{"compound": "3R-GaAgO2", "system": "Pd on the Ga site, 1 of 7 replaced", "method": "r2SCAN", "substitution energy [eV]": 4.49}
{"compound": "RhLa4", "space_group": "I41/amd, No. 141", "system": "neutral Rh-site vacancy, in the rhodium-rich limit, using a cell of 30 atoms", "method": "HSE06", "remark": "doubtful: it includes the strain energy of another functional's geometry", "E_form [eV]": 2.77}
{"compound": "CoTi", "space_group": "Pnma, No. 62", "system": "neutral Co-site vacancy, cell size N_atoms = 32", "method": "r²SCAN+rVV10", "density of states within about 0.4 eV of the Fermi energy [states/eV per atom]": 0.824}
{"compound": "Ir3V", "space_group": "Pm-3m, No. 221", "system": "(311)-oriented surface, 5.7 Å thick film", "method": "MACE-MPA-0 (machine-learned potential)", "surface formation energy [J m-2]": 3.04}
{"compound": "OsRb2F6", "space_group": "P-3m1, No. 164", "system": "neutral F interstitial, cell size N_atoms = 27", "method": "r²SCAN+rVV10", "spin polarisation near the Fermi level [%]": -97.21, "total spin magnetic moment of the cell [μB]": 5, "maximum local spin moment [μB]": 1.223}
{"compound": "In2Ir", "system": "thin film exposing the (110) face, around 9 angstroms thick, outermost indium swapped out for magnesium", "method": "r2SCAN", "E_vac − EF [eV]": 3.87}
{"compound": "Cu2MgSbS4", "space_group": "I-42m, No. 121", "system": "Au on the Cu site, 1 of 8 replaced", "method": "PET-OMat-S (machine-learned potential)", "substitution energy [eV]": 0.51}
{"compound": "Na2SO3", "space_group": "P-3, No. 147", "system": "neutral Na-site vacancy (site 3 of 3), cell size N_atoms = 36", "method": "optB86b-vdW", "calculated largest energy gap near the Fermi level [eV]": 4.614, "calculated E_LUMO − E_HOMO [eV]": 0.387}
{"compound": "AgC2N3", "space_group": "Pnma, No. 62", "system": "Te on the Ag site, 1 of 8 replaced", "method": "optPBE-vdW", "maximum local spin moment [μB]": 0.285}
{"compound": "HfPd5CoGe4", "space_group": "Amm2, No. 38", "method": "PET-OMat-S (machine-learned potential)", "E_form [eV/atom]": -0.49}
{"compound": "Si4C", "space_group": "Imm2, No. 44", "system": "As on the Si site (site 2 of 5), 1 of 40 replaced", "method": "BEEF-vdW", "density of states within about 0.4 eV of the Fermi energy [states/eV per atom]": 0.093}
{"compound": "CuYSe2", "space_group": "P3m1, No. 156", "method": "r2SCAN", "E_form [eV/atom]": -1.44}
{"compound": "SrCaSi", "space_group": "F-43m", "system": "neutral Si vacancy, 24-atom cell, from the pure elements", "method": "SOGGA", "E_form [eV]": 1.45}
{"compound": "Sc5SbSe5", "space_group": "C2/m, No. 12", "system": "(100)-oriented surface, 11.5 Å thick film", "method": "MACE-MPA-0 (machine-learned potential)", "surface formation energy [J m-2]": 1.05}
{"compound": "Na4GeO4", "space_group": "P-1, No. 2", "system": "S on the O site (site 2 of 4), 1 of 16 replaced", "method": "PBEsol", "substitution energy [eV]": 2.21}
{"compound": "ScSiTe3", "space_group": "P-31m, No. 162", "system": "ultrathin sheet, 2 monolayers", "method": "LDA", "E_vac − E_CBM [eV]": 5.02}
{"compound": "Zn4PdSc", "space_group": "F-43m, No. 216", "system": "neutral Sc antisite on the Zn site, cell size N_atoms = 24", "method": "SG4", "density of states within about 0.4 eV of the Fermi energy [states/eV per atom]": 0.646}
{"compound": "inverse perovskite SnSr3O", "system": "As on the Sn site, 1 of 7 replaced", "method": "rev-vdW-DF2", "calculated E_LUMO − E_HOMO [eV]": 0.000}
{"compound": "Rh3Nb13", "space_group": "Amm2, No. 38", "system": "Au on the Rh site (next to 12 Nb and 2 Rh), 1 of 6 replaced", "method": "r²SCAN+SOC", "remark": "doubtful: it includes the strain energy of another functional's geometry", "substitution energy [eV]": 0.65}
{"compound": "Ru3V", "system": "thin film exposing the (111) face, ~9 Å thick", "method": "PBEsol+DMFT", "calculated VBM–CBM gap [eV]": 0.00}
{"compound": "Sn2Ag5Au5", "space_group": "C2/m, No. 12", "system": "Cd on the Au site (next to 7 Ag, 3 Au and 2 Sn), 1 of 15 replaced", "method": "HSE06", "density of states within about 0.4 eV of the Fermi energy [states/eV per atom]": 0.233}
{"compound": "WZrBaN4", "space_group": "P21/m, No. 11", "system": "neutral Zr-site vacancy, cell size N_atoms = 28", "method": "PBEsol", "remark": "doubtful: the cell isn't fully relaxed", "calculated largest energy gap near the Fermi level [eV]": 0.710, "calculated E_LUMO − E_HOMO [eV]": 0.031}
{"compound": "CrRu2Sn", "space_group": "R-3m", "system": "Fe substituting for Cr, 1 in 8", "method": "r2SCAN", "a-axis length [angstrom]": 4.379, "unit cell dimension c [angstrom]": 10.71, "average nearest-neighbor distance at the 8-coordinate dopant site [angstrom]": 2.685, "ΔV_atom/V_atom [%]": 0.013}
{"compound": "Mn2InScO6", "space_group": "R3, No. 146", "system": "Ge on the In site, 1 of 4 replaced", "method": "HSE06", "calculated E_LUMO − E_HOMO [eV]": 1.048, "total spin magnetic moment of the cell [μB]": 33, "maximum local spin moment [μB]": 4.524}